First-principles data

Sn₂Li₇ in Cmmm, No. 65, +1% uniaxial strain along [010] by GGA-PBEsol -> DOS near EF (about ±0.4 eV) 0.167 states/eV per atom, ΔE vs. the undeformed cell 0.196 meV per atom, uniaxial stress (tension positive) 0.597 GPa
Cu2InAlO4 in P-3m1 by HSEsol -> computed VBM–CBM gap 2.07 eV